[AM05] Cu2K3O2Rb3 in P-4m2, tetragonal: compression modulus = 20 GPa